Computed values

Within HSE, aluminum on the indium site near the interface of a-Al2O3 on a-In3GaZn2O8 (a-Al2O3 side, 0.1 Å from interface 1, site with 5 O nearest neighbors) (remark: one site in one model; this method missed its lab check) is found to have an isotropic hyperfine coupling constant A_iso of the 17O nucleus with the most spin density, charge state +1 of -46.8 MHz.

Within transition-state theory on r²SCAN+rVV10, the reaction Si-CH3 + CH3OH → Si-OCH3 + CH4 of one molecule with one Si-CH3 bond in organosilicate glass (SiCOH) with CH3/Si = 1/3 (Si30C10O55H30 model) (at one typical 1.83 Å bond, attacked Si bonded to O at 1.61, 1.62, 1.64 Å and C at 1.83 Å, leaving C bonded to 3 H and 1 Si at 110°, 111° and 112° to the bond) (remark: not checked against measurements; the glass is a bond-switching model; no tunnelling or back reaction) is found to have a base-10 logarithm of the ZPE-inclusive rate prefactor in s⁻¹ at 25 °C of 15.0, a base-10 logarithm of the unimolecular rate constant in s⁻¹ for reaction of the pre-reactive complex at 400 °C of 0.7, a lg r at 400 °C (reaction frequency r per bond in s⁻¹, gas uptake equilibrated at 1 bar) of -7.1, a base-10 logarithm of the ZPE-inclusive rate prefactor in s⁻¹ at 400 °C of 13.7, a base-10 logarithm of the unimolecular rate constant in s⁻¹ for reaction of the pre-reactive complex at 900 °C of 5.8 and a lg r at 900 °C (reaction frequency r per bond in s⁻¹, gas uptake equilibrated at 1 bar) of -2.1.

Within GGA-PBEsol, Zn in the core of the Σ13 (510)[001] STGB in FCC Cu (with 1.02 solute atoms per square nanometre) (remark: the same calculation in r2SCAN missed its lab check) is found to have a solute segregation energy from its most stable site in bulk Cu to the most favourable segregation site (negative for exothermic segregation) of -0.23 eV.

gaseous GeCl2 (name: germanium dichloride) was studied in binary-encounter-Bethe (BEB) theory on G0W0 levels//ωB97X-D3(BJ) (remark: not checked against measurements), where its total EI cross section (12 eV) equals 0.287 Å², its total EI cross section (15 eV) equals 1.90 Å², its total EI cross section (20 eV) equals 4.62 Å², its total EI cross section (30 eV) equals 8.01 Å², its total EI cross section (50 eV) equals 10.3 Å² and its total EI cross section (70 eV) equals 10.5 Å².

Within HSE, a Zn-on-C substitution in Si2CN4 (silicon carbodiimide nitride) (space group #41) is found to have a d_min(Zn–N), q = -2 of 1.73 Å and a displacement of Zn from the lattice site in charge state -2 of 0.71 Å.

Within GGA-PBEsol, polar orthorhombic (Pca21) Hf0.75Zr0.25O2 with Si on 3.12% of the cation sites (stress-free, one quasi-random Hf23Zr8SiO64 cell, uniform polarization reversal through the tetragonal structure) (remark: not checked against measurements; the tetragonal structure is distorted) is found to have a ferroelectric switching barrier of 36.0 meV per formula unit, an energy difference between the reversed and initial states at fixed dopant positions of -1.7 meV per formula unit and a Ps = ΔP/2 along the c axis of 49.1 μC/cm².

Within r²SCAN, a Pt-on-Ge substitution in alpha-quartz germania (space group #152) (remark: this charge state isn't settled) is found to have a d_min(Pt–O), q = +2 of 1.87 Å, a displacement of Pt from the lattice site in charge state +2 of 1.12 Å, a d_min(Pt–O), q = +1 of 1.86 Å and a displacement of Pt from the lattice site in charge state +1 of 0.28 Å.

Within PBEsol on HSE06 geometries, a substitutional Zn dopant adjacent to Cr in an interstitial position in c-silicon (charge +1, spin 3/2, about C3v symmetry, nucleus: Si with 4 Si at 2.35 to 2.36 Å, 4.7 Å from the atom with the most spin, mean of 3 alike) (remark: may be spin-contaminated) is found to have a N↑ − N↓ in the atom's Voronoi cell of 0.005 electrons.